Computed values

Compound	Case	Functional	Remark	ΔγGB (specific resistance change from the clean GB) [fΩ m²]	Specific resistance (resistance × area) [fΩ m²]	Average reflection probability R [%]	G/A (Landauer) [×10¹⁵ S/m²]
Cl at the Σ13 (320)[001] symmetric tilt grain boundary in fcc Cu	substituting for Cu, 4.34 solute atoms per nm²	LAK + Landauer transport	the same calculation in r2SCAN missed its lab check on pure metals' clean boundaries; the solute changed the boundary's structure; may not be converged	0.844	0.965	52.9	0.5481